Simulation summary

Within PBEsol, the (001) surface of AgCu2Sn (Cmcm) (6.6 Å film) (remark: doubtful) is found to have a density of states N(E) averaged over approximately EF ± 0.2 eV of 0.377 states/eV per atom.
The (100) surface of Ni2GaSb (Pmn21) (5.5 Å film) was studied in PBEsol, where its work function equals 4.75 eV.
Within PBE, the Pb₂SeTe(112̄0) surface (R3̄m, No. 166) (8.9 Å thick film) is found to have an EA of 3.76 eV.
Within HSE06, InScGaAlO₆ (Cm, No. 8) (remark: doubtful: it includes the strain energy of another functional's geometry) is found to have a mixing enthalpy with respect to Cm InGa₂AlO₆ and Cm InSc₂AlO₆ of -65.64 meV/atom.
Within PBEsol, Hf₂TiN₃ (Immm, No. 71) is found to have a formation enthalpy of -1.96 eV atom⁻¹.
Within r2SCAN, a 2D form of InSb₃Te₆ (remark: doubtful) is found to have an ionization potential of 4.93 eV.
Within PBEsol, the corundum-type In₂O₃(0001) surface (19.3 Å thick film) is found to have a mean nearest-neighbour distance of 2.099 Å, a slab thickness d between the centres of the outermost atoms of 17.14 Å and a shortest interatomic distance d_min of 1.985 Å.
Within LAK, a P-on-S substitution (site 2 of 3) in Zr₂Sn₂S₅Se₃ (Cm, No. 8) (1/10 substitution) (remark: doubtful: it includes the strain energy of another functional's geometry) is found to have a substitution energy of 2.79 eV.
SnSi₄Ge₄C (Cm, No. 8) was studied in optB88-vdW, where its density of states N(E) averaged over approximately EF ± 0.4 eV equals 0.090 states/eV per atom and its mixing enthalpy with respect to Cm SnSi₄Ge₅ and Cm SnSi₄C₅ equals 170.0 meV/atom.
A (010) film of TiSi (about 13 Å thick, with Hf for the outermost Ti) was studied in PBE, where its density of states N(E) averaged over approximately EF ± 0.2 eV equals 0.618 states/eV per atom.
Within PBE, Fe substituting for Ga (site 2 of 3) in InGa3AlAs5 (Cm) (1 in 9) (remark: doubtful: the moment doesn't fit the electron count, so bands are partly filled on this k-mesh) is found to have a total magnetization of the cell of 3.863 μB and a maximum site-projected spin moment of 3.062 μB.
the CaAg(001) surface (Cmcm, No. 63) (11.7 Å thick film) was studied in WC, where its work function equals 3.13 eV.